Calculated properties

- Cu2ZnSiS2Se2 [Fmm2]: HLE16 (remark: doubtful) directionally averaged hole effective mass (harmonic mean) 0.942 mₑ
- Ti$_{3}$MnS$_{6}$ (titanium manganese sulfide) [R$\bar{3}$]: MACE-MPA-0 (machine-learned potential) polycrystalline shear modulus in the Voigt-Reuss-Hill approximation 45.76 GPa, E$_{VRH}$ 107.3 GPa, C11 146.0 GPa, C12 27.51 GPa, C13 19.98 GPa, C33 83.56 GPa
- BaSrO2 [P-3m1]: DSH calculated E$_{g}$^dir 5.602 eV
- BrFeTe [R3m]: rVV10 (remark: not the ground state) net magnetic moment μ 0.34 μB per atom
- Ti-Mn-In compound Ti$_{2}$MnIn [P4/mmm], under 2 GPa: GGA-PBEsol DOS near E$_{F}$ (about ±0.2 eV) 0.482 states/eV per atom, mean Fermi velocity ⟨v$_{F}$⟩ 2.528 10⁵ m/s
- C$_{15}$H$_{26}$O$_{3}$S [P1], under 0.5 GPa: rVV10 unit cell dimension a 5.050 Å, unit-cell parameter b 6.243 Å, unit-cell edge length c 12.22 Å, density ρ 1.352 g/cm^3, average nearest-neighbor distance 1.126 Å, shortest O nearest-neighbour distance 0.987 Å
- FeS$_{5}$Ta$_{2}$Te [Cm]: r2SCAN+rVV10 DOS near E$_{F}$ (about ±0.2 eV) 0.159 states/eV per atom, spin polarisation of the electronic states near the Fermi level -30.82 %, highest spin moment of any atom 2.479 μ_B
- Hf2Cu2AlSiAs2 [P-4m2]: HSE06 hybrid DFT ΔH$_{f}$ -0.59 eV atom⁻¹
- Al$_{7}$As$_{6}$GaP$_{2}$ [Pm]: GLLB-SC (remark: doubtful) electron effective mass 0.34 mₑ
- CaMgSb (calcium magnesium antimonide) [I4/mmm], uniaxially strained by -1% along [001]: r2SCAN meta-GGA unit cell dimension a 4.468 Å, unit-cell edge length c 15.98 Å, density ρ 3.877 g/cm^3, average nearest-neighbor distance 3.115 Å, shortest Sb nearest-neighbour distance 3.072 Å, maximum first-shell bond length around antimony 3.210 Å
- manganese hexafluorotitanate [Fm$\bar{3}$m]: PBEsol+DMFT calculated band-gap energy 4.38 eV
- Co-Ga-Al compound Co$_{3}$GaAl$_{2}$ [P4/mmm]: GGA-PBEsol optical reflectivity at a wavelength of 589 nm 48.06 %, real part of the complex refractive index at 589 nm 2.652, k at 589 nm 2.662, real part of the complex refractive index at 193 nm 2.641, k at 193 nm 2.497
- Zr$_{7}$W$_{6}$O$_{30}$ (zirconium tungsten oxide) [P3]: BLYP ΔH$_{f}$ -2.95 eV atom⁻¹
- La-Zn-Ag compound La$_{2}$Zn$_{3}$Ag$_{5}$ [C2]: MACE-MPA-0 (machine-learned potential) ΔH$_{f}$ -0.21 eV atom⁻¹
- Cu$_{2}$KNaRb$_{2}$Sb$_{2}$ [Pm]: GGA-PBEsol (remark: doubtful: it relaxed to a cell whose proportions differ from the given one's by over 8%) volume 31.6 Å^3/atom
- C$_{17}$H$_{13}$F$_{3}$O$_{5}$S [P$\bar{1}$], under 2 GPa: rVV10 volume strain ε$_{V}$ -9.977 %